CoSi (cobalt monosilicide) [P63/mmc], initial structure: NiAs type
functional: PBE
remark: doubtful: it includes the strain energy of another functional's geometry
ΔE (vs. P213 phase): 251.5 meV per atom

FeSi (iron monosilicide) [P63/mmc], initial structure: NiAs type
functional: LDA
remark: doubtful: it includes the strain energy of another functional's geometry
ΔE (vs. P213 phase): 194.0 meV per atom

α-cristobalite silica
functional: PBE+D3(BJ)
ΔE (vs. P213 phase): -14.57 meV per atom

RuSi (ruthenium monosilicide) [F-43m]
functional: PBE
ΔE (vs. P213 phase): 921.4 meV per atom